DFT results

r²SCAN+D4 run on Cd4ZnTe5 [I-4, no. 82] finished: direction-averaged hole mass mh (harmonic mean) = 0.211 mₑ
HSE run on CaNiAgGe [P4/nmm], (101) surface, 11.0 Å film finished: vacuum work function = 3.44 eV
r²SCAN run on (100)-oriented SrZn2InGa surface [I4mm, no. 107], 4.4 Å film finished: γ_surf = 0.85 J m-2
GGA-PBEsol run on CdZn2S3 [Imm2, no. 44], gallium dopant on a cadmium site, 1 in 5 finished: energy of substitution = 1.09 eV
HLE17 run on FePt2Ni [C2/m, no. 12] finished: net magnetic moment μ = 1.18 Bohr magnetons per atom
LAK run on (10-10)-oriented CsMgBr3 surface [P6_3/mmc, no. 194], 19.6 Å film finished: calculated bandgap energy = 5.03 eV
r²SCAN run on TiCuAl [P-6m2] finished: DOS near EF (about ±0.2 eV) = 0.705 states/eV per atom, average vF = 3.270 10⁵ m/s
HSE run on CsO4I [I4_1/amd, no. 141] finished: theoretical density = 3.883 g cm⁻³, average nearest-neighbor distance ⟨dNN⟩ = 1.990 Å, a-axis lattice constant = 6.122 Å, cell length c = 14.78 Å, mean I–neighbor distance (4 nearest neighbors) = 1.760 Å; vs experiment: CsO4I (H0_4, Pnma): density = 4.259 g/cm³
GGA-PBEsol run on MgYPdAu [F-43m], (110) surface, 9.6 Å film finished: vacuum work function = 3.39 eV
r²SCAN run on AgSnSiGeTe4 [P2/m, no. 10] finished: a-axis lattice constant = 7.269 Å, b = 4.207 Å, cell length c = 7.369 Å, theoretical density = 6.538 g cm⁻³, average nearest-neighbor distance ⟨dNN⟩ = 2.932 Å, mean Ge–neighbor distance (6 nearest neighbors) = 2.982 Å
r²SCAN run on SrMgRh2Ge2 [P4mm, no. 99], tin dopant on a germanium site (site 1 of 2), 1 in 8 finished: a-axis lattice constant = 4.123 Å, cell length c = 7.426 Å, average distance from the impurity site to the 4 nearest atoms = 2.669 Å, relative change in volume per atom = 2.218 %
GGA-PBEsol run on KSn2I5 [Fmmm, no. 69], aluminum dopant on a tin site, 1 in 8 finished: total spin magnetic moment of the cell = 1 μ_B, largest local spin magnetic moment μ_spin = 0.335 μ_B
r²SCAN run on AgTeO3 [P2_1/m, no. 11], zinc dopant on a silver site (6-fold site), 1 in 8 finished: energy of substitution = -0.69 eV
r²SCAN+SOC run on Mg3TiTa3N8 [R-3m], neutral Ta-on-Mg antisite, 30-atom cell (remark: doubtful: the average over energy may be far from the value at the Fermi level itself, and can even change the other way) finished: DOS near EF (about ±0.4 eV) = 0.209 states/eV per atom
GGA-PBEsol run on CaAg2Ga2 [P4/nmm] finished: DOS near EF (about ±0.2 eV) = 0.451 states/eV per atom
r²SCAN run on NbRh [Pmma], Ni substituting for Rh (site 2 of 2), 1 in 12 finished: energy of substitution = 0.68 eV